Simulation summary

DFT (PBEsol) run on Al_3 cluster adsorbed on Cu(111), lowest form found, unreacted with the surface (remark: the same calculation in r2SCAN+rVV10 missed its lab check) finished: energy gain per atom on clustering of isolated adatoms (positive if clustering is favorable) = 0.27 eV, E_detach (one atom to an isolated adatom) = 0.49 eV, energy per atom relative to the bulk metal = 0.16 eV, energy released per atom on forming the adsorbed cluster from free gas-phase atoms (positive if exothermic) = 3.65 eV
ωB97M-V//ωB97X-D3(BJ) run on formation of PtH(OH)Cl2(CO) from PtCl2(CO) and H2O by gas-phase oxidative addition finished: κ_Eckart (highest TS, 100 °C) = 1.8, κ_Eckart (highest TS, 200 °C) = 1.4, κ_Eckart (highest TS, 300 °C) = 1.3, κ_Eckart (highest TS, 400 °C) = 1.2
PBEsol (partly with r2SCAN force constants) + T-matrix and Boltzmann transport run on bixbyite In2O3, substitutional Ta on the In site, C2-symmetric In site, charge +2, no free-carrier scattering, 1e20 defects/cm³ (remark: the same calculation in r2SCAN missed its lab check on dopants that give free carriers) finished: mode-averaged phonon scattering rate at 0.5 THz due solely to defect-induced mass disorder = 0.0058 ns⁻¹, mode-averaged phonon scattering rate at 1 THz due solely to defect-induced mass disorder = 0.10 ns⁻¹, mode-averaged phonon scattering rate at 1.5 THz due solely to defect-induced mass disorder = 0.65 ns⁻¹, mode-averaged phonon scattering rate at 2 THz due solely to defect-induced mass disorder = 3.1 ns⁻¹, mode-averaged phonon scattering rate at 3 THz due solely to defect-induced mass disorder = 21 ns⁻¹, mode-averaged phonon scattering rate at 4 THz due solely to defect-induced mass disorder = 22 ns⁻¹
scalar-relativistic MP2 run on free pair of neutral silicon and zinc atoms, lowest electronic state found, relative to the separate atoms (remark: not checked against measurements) finished: pair interaction energy at an interatomic distance of 1.8 Å = 1.138 eV, pair interaction energy at an interatomic distance of 2 Å = -0.240 eV, pair interaction energy at an interatomic distance of 2.2 Å = -0.683 eV
optB88-vdW//rev-vdW-DF2 run on CH3(ads) → CH2(ads) + H(ads) on Si-terminated C54-phase TiSi2(111) (remark: the same calculation in rev-vdW-DF2 missed its lab check) finished: forward barrier Ea,fwd, referenced to the adsorbed reactant = 0.91 eV
harmonic transition-state theory on rev-vdW-DF2 run on reaction HiPr-amd* → iPr-amd* + H* on Al/Co-terminated CoAl(110), HiPr-amd: N,N'-diisopropylacetamidine, iPr-amd: N,N'-diisopropylacetamidinate (remark: this method missed its lab check on barriers) finished: log10 of the reverse rate constant in s⁻¹ at 300 °C, per site at unit coverages = 1.5, log10 of the reaction probability per incident gas molecule at 300 °C = 0.0
harmonic transition-state theory on r2SCAN+rVV10//rev-vdW-DF2 run on decomposition of surface-bound CH3CNHCH3 to surface-bound CH3CNHCH2 and hydrogen adatom on Ru(0001) (remark: the same calculation in rev-vdW-DF2 missed its lab check on barriers) finished: 200 °C forward rate constant, log10(k/s⁻¹) = 6.0, 300 °C forward rate constant, log10(k/s⁻¹) = 7.2, 400 °C forward rate constant, log10(k/s⁻¹) = 8.0, log10 of the reverse rate constant in s⁻¹ at 300 °C, per site at unit coverages = 4.2
DFT (r2SCAN) run on TaAs (space group I4_1md), free-standing 0.43 nm diameter [110] nanowire, 4 atoms per repeat, as Ta2As2, 300 K, current along the wire (remark: not checked against measurements; magnetic here, unlike the bulk, perhaps spuriously) finished: Sharvin conductance = 1.52 G₀, specific ballistic conductance Gb/A = 0.827 ×10¹⁵ S/m², ballistic conductance per unit area normalised by its bulk value = 18.9, σ/σ_bulk in the constant relaxation time approximation with τ = τ_bulk = 34.9, relative contribution of the majority spin channel to the total ballistic conductance = 66 %
DFT (r2SCAN) run on rhombohedral LaAlO3 (space group R-3c), complex formed by an Al vacancy defect and an O vacancy defect, in its lowest form at each charge (remark: rough, as the host's stress is far from linear; the supercell may bias an open shell's anisotropy; not checked against measurements) finished: change in formation energy per unit tensile biaxial strain in the (001) plane for charge state -2 with the Fermi level at the valence band maximum = -85 meV/%, minimum ∂E_form/∂ε over orientations, uniaxial tension along [100] with lateral relaxation, charge state -2, Fermi level at Ev = -75 meV/%, max ∂E_form/∂ε for [100] uniaxial stress, tension positive, maximum taken over orientations, charge state q = -2, εF = VBM = 11 meV/%
RPBE run on α-Co, complex formed by a substitutional Si dopant and a vacancy, in the lowest form on its migration path (remark: a rival form or path lies close; this method missed its lab check) finished: trace of the relaxation volume tensor = -3.3 Å³
DD-PBE0 run on single Cl-for-O substitution in an amorphous oxide with cation composition In:Ga:Zn = 4:2:3 (remark: a learned potential made the glass; not checked against measurements) finished: RMS deviation of the O vacancy filling reaction energy from its site average (source ½Cl2, q = 0 unfilled and +1 filled, electron chemical potential at the CBM) = 0.20 eV, RMS deviation of the O vacancy filling reaction energy from its site average (source ½Cl2, q = +2 unfilled and +1 filled, electron chemical potential at the CBM) = 0.40 eV
DFT (r2SCAN) run on amorphous InGaZnO4 of low density (5.24 g/cm³), O vacancy (charge +1; the missing O was bonded to 2 In and 2 Zn; nearest metals In at 2.2 Å, Zn at 2.4 Å, In at 2.5 Å, Zn at 2.6 Å and Ga at 3.7 Å) (remark: not checked against measurements; a learned potential made the glass; this form is never the stable one in HSE06) finished: standard deviation of the complete electron paramagnetic resonance line shape from hyperfine coupling to indium, gallium and hydrogen nuclei = 306.3 mT, square root of the second central moment of the full EPR spectrum due to In, Ga and H hyperfine interactions without the nucleus contributing most = 186.0 mT, spin participation number divided by the number of atoms in the cell (N ≈ 170) = 0.054
DFT (PBEsol) run on polar orthorhombic (Pca21) Hf0.5Zr0.5O2 with Ce on 6.25% of the cation sites, (001) film at -2% biaxial strain, one quasi-random Hf15Zr15Ce2O64 cell, uniform polarization reversal with the polar and spacer layers swapping roles (remark: not checked against measurements) finished: ferroelectric switching energy barrier = 46.0 meV per formula unit, energy difference between the reversed and initial states at fixed dopant positions = -0.5 meV per formula unit, spontaneous polarisation along c, taken as half the switched charge = 57.3 μC/cm²
DFT (r2SCAN) run on Ta (space group Im-3m), in tension along [211], other stresses relaxed finished: minimum Ta–Ta distance at maximum stress among atoms that are neighbors in the unstrained crystal = 2.81 Å, max. Ta-Ta interatomic distance at max. stress (zero-strain neighbor list) = 3.71 Å
r2SCAN+rVV10 run on bare (0001) surface of α-Al2O3, reaction Al(CH3COO)3* + 3 H* (on O) → Al vacancy holding 3 H + Al(CH3COO)3(g) at a top Al atom (originally bonded to 3 O), 1.37 nm² cell (remark: not checked against measurements; a state may be metastable) finished: energy cost of releasing the etch product from the surface into the gas phase = 6.13 eV
PW6B95-D3(BJ)//ωB97X-D3(BJ) run on post-reactive complex for GeCl4 + AlH3 → GeHCl3 + AlH2Cl (ligand exchange, gas phase), singlet (remark: not checked against measurements) finished: enthalpy relative to the separated reactants at 298 K = -141.4 kJ mol⁻¹